Simulation summary

Pd6PtCr [P4/mmm, #123] was studied in PBEsol+DMFT, where its largest local d moment surviving at long times in the paramagnet equals 4.222 Bohr magnetons and its instantaneous d-shell moment (maximum over sites) equals 4.329 Bohr magnetons.
Within r²SCAN, CrRh6Sn [P4/mmm] is found to have a DOS within ~0.4 eV of EF of 0.866 states/eV per atom, a spin polarisation of the electronic states near the Fermi level of 20.48 % and a maximum local spin moment of 2.335 Bohr magnetons.
Mg_In in ordered In0.5Ga0.5S0.5Se0.5 [P2/m, #10] (1-in-8 replacement) was studied in r²SCAN (remark: doubtful: it includes the strain energy of another functional's geometry), where its substitution energy E_sub equals 0.35 eV.
Within HSE, the (10-10) surface of BaPdIn [P-62m] (6.7 Å film) (remark: doubtful: it includes the strain energy of another functional's geometry) is found to have a surface energy γ of 0.56 J/m^2.